Simulation summary

When monoclinic Sc<sub>6</sub>As<sub>2</sub>Se<sub>3</sub>S in C2/m is calculated with DFT-r2SCAN, the formation energy is -1.83 eV per atom. We ran DFT-r2SCAN on monoclinic Sr<sub>3</sub>In<sub>4</sub>Sn<sub>2</sub> in C2/m and found that its formation energy is -0.60 eV per atom. When La3Ag9Al2 in Immm is calculated with DFT-r2SCAN, the formation energy is -0.24 eV per atom. When monoclinic Sr<sub>2</sub>Au<sub>8</sub>Bi in C2/m is calculated with DFT-r2SCAN, the formation energy is -0.43 eV per atom.